Simulation summary

Formula  System  Method  Highest force resisting detachment of SiHCl$_2$ from the surface [eV/Å]  SiHCl$_2$ rise at max. force [Å]  Emission angle θ with respect to the surface normal as the SiHCl$_2$ comes clear [degrees]  in-plane centre-of-mass kinetic energy of the SiHCl$_2$ group as it comes free [eV]  Internal kinetic energy E$_{kin}$,int of SiHCl$_2$ on clearing the surface [eV]  Slab kinetic energy as SiHCl$_2$ clears the surface [eV]
(2×1)-reconstructed Si(100) surface with one H per dimer atom, to which 2.5 HCl per nm² are then added  recoil ejection of SiHCl2 from the surface, kick along the outward normal to the group SiHCl2 as a whole, which has 1 Si-Si bond to the surface and whose Si lies 1.08 Å below the highest atom, 1.18 nm² cell at 0 K, one trajectory after a recoil of 4.356 eV  r²SCAN molecular dynamics  2.05  0.850  55  0.22  0.09  0.59